First-principles data

crystal, symmetry, theory, remark, result
MgRuP, Pnma, r2SCAN, "metallic, and in good metals electrons carry most of the heat", bulk over shear modulus 2.07; longitudinal sound speed 6.62 km/s; transverse sound speed 3.59 km/s; mean sound speed 4.00 km/s; Debye temperature 488 K; minimum lattice thermal conductivity 1.3 W/(m K)
SnLa4PTe2, P2/m, r2SCAN+rVV10, -, mean interband ε2 from 800 to 2500 nm 5.1
K2Tl2MnO6, C2/m, r2SCAN, -, electron mass (along a) 0.35 m_e; electron mass (along b) 0.44 m_e; electron mass (normal to the ab plane) 1.4 m_e
PbLi2KF8, P-1, HSE06, -, sizes of the largest moments within atomic spheres (F) 0.48 μB